First-principles data

## Si dangling bond (backed by two C and one N) with added OH near the interface of nitrided SiO2 on 4H-SiC(11-20), 0.7 Å into the 4H-SiC from interface 1
r²SCAN results
remark: one site in one model; its depth differs with its charge; this method missed its lab check
r(O-H) at charge 0: 0.961 Å
harmonic ν(O-H) at charge state 0: 3816 cm⁻¹
O-H stretch wavenumber with anharmonic correction, charge 0: 3643 cm⁻¹
harmonic vibrational frequency of the O-D stretch, charge 0: 2778 cm⁻¹
anharmonic O-D stretch wavenumber at charge state 0: 2685 cm⁻¹